formula; symmetry; method; constant-volume thermal pressure coefficient γ_V (r2SCAN+U, 300 K) [MPa/K]
AlCr(BO3)2; R-3; r²SCAN+U; 3.13
SrMnCl4; I4_1/a; r²SCAN+U; 1.53